DFT results

[r2SCAN] Y₃CrAl₃Ge₂ (P-62m, no. 189): shear modulus = 68.4 GPa, Young's modulus = 163 GPa, Poisson ratio = 0.19, density = 5.02 g/cm³, hydrostatic bulk modulus = 86.5 GPa, universal anisotropy index = 0.20
[r2SCAN+rVV10] KInPu₂Cl₈ (P2/m, no. 10): magnetisation = 0.35 T
[r2SCAN+rVV10] C₃HF₆KO₄S₂ (C2/c, no. 15): mean electron effective mass = 2.60 m_e
[r2SCAN] CoRu₄Ir₄ (I4/mmm, no. 139): sizes of spin moments (with spin-orbit coupling, Co) = 1.69 μB, net spin moment (with spin-orbit coupling) = 1.53 μB per formula unit
[r2SCAN] CsTlW₂O₈ (P-3m1, no. 164): electrons per atom (filled shells, Cs 5p) = 6.0, band centre from the valence band top (filled shells, Cs 5p) = -5.28 eV, electrons per atom (filled shells, Tl 6s) = 0.6, band centre from the valence band top (filled shells, Tl 6s) = -5.83 eV, electrons per atom (filled shells, Tl 6p) = 0.6, band centre from the valence band top (filled shells, Tl 6p) = -3.58 eV
[r2SCAN] type-I clathrate Si (Pm-3n): gap slope with pressure = -32.3 meV/GPa, calculated gap slope with log volume = 2.65 eV, calculated least direct gap slope with log volume = 2.61 eV, hydrostatic bulk modulus = 82.3 GPa; vs experiment: Si (Fd-3m): pressure slope of the gap -14.1 meV/GPa, bulk modulus 100 GPa (single crystal, 298 K, from single-crystal elastic constants)
[r2SCAN+rVV10] Ba5O4 (I4/m): nearest neighbours (Ba–O) = 2.65 Å
[r2SCAN] CrB-type YCo: formation energy = -0.10 eV/atom
[r2SCAN] Ca₂PdGa₃Al₄ (P-4m2, no. 115): field gradient Vzz (Ca) = -0.90 ×10²¹ V/m², field gradient's asymmetry (Ca) = 0.49, quadrupole coupling size (Ca) = 0.890 MHz, highest NQR line (Ca) = 0.186 MHz, field gradient Vzz (Pd) = -4.49 ×10²¹ V/m², field gradient's asymmetry (Pd) = 0.00
[r2SCAN] Ba2NiRh3Sn4 (P-4m2): states at the Fermi level = 0.73 per eV per atom
[r2SCAN] Cu₂Ag₅ (C2/m, no. 12): resistivity times mean free path along worst axis = 9.67 ×10⁻¹⁶ Ω m²
[r2SCAN+rVV10] C₁₁H₁₀Cl₂N₂ (Cc, no. 9): electron density of states mass = 18 m_e, effective density of conduction states at 300 K = 1.9e+21 per cm³, distance to the next conduction band = 0.00 eV, hole mass = 9.1 m_e, hole density of states mass = 7.5 m_e, effective density of valence states at 300 K = 5.1e+20 per cm³
[r2SCAN] TiIrGa₅ (P4/mmm, no. 123): absorption of a small sphere in water (400 to 700 nm) = 14 μm²/μm³, absorption of a small sphere in water (700 to 1350 nm) = 6.4 μm²/μm³
[r2SCAN] Ag2ScO4 (C2/c): electron density of states mass = 4.5 m_e, effective density of conduction states at 300 K = 2.4e+20 per cm³, distance to the next conduction band of its spin = 0.00 eV, hole mass = 4.2 m_e, hole density of states mass = 5.0 m_e, effective density of valence states at 300 K = 2.8e+20 per cm³
[r2SCAN+U] Ba₂Fe₆O₁₁ (Pnnm, no. 58): elastic constant (C44) = 22.8 GPa, elastic constant (C55) = 46.0 GPa, elastic constant (C66) = 45.2 GPa
[r2SCAN] AlCr₂S₄ (Fd-3m, no. 227): colour CIELAB (L*) = 55, colour CIELAB (a*) = -6, colour CIELAB (b*) = 1, colour CIELAB (C*) = 6